Computed values

* BaAs2Bi in C2/m, #12: r²SCAN mean distance d_avg of the 3 nearest atoms from the Bi site 2.798 Å